Computed values

Task: estimate the r2SCAN+rVV10 result for BiYOS₂ (space group P4/nmm).
Answer: conduction-band density of states effective mass 0.97 mₑ, lightest principal electron mass 0.13 mₑ, heaviest principal electron mass 6.44 mₑ, vertical energy gap from the conduction band edge to the next band up 0.20 eV, valence-band DOS effective mass 1.05 mₑ and minimum eigenvalue of the hole effective-mass tensor 0.11 mₑ

Task: estimate the r²SCAN result for Na₂KSb (space group Fm3̄m).
Answer: conduction-band density of states effective mass 0.137 mₑ, lightest principal electron mass 0.144 mₑ, heaviest principal electron mass 0.144 mₑ, vertical energy gap from the conduction band edge to the next band up 1.78 eV, valence-band DOS effective mass 1.755 mₑ and minimum eigenvalue of the hole effective-mass tensor 0.928 mₑ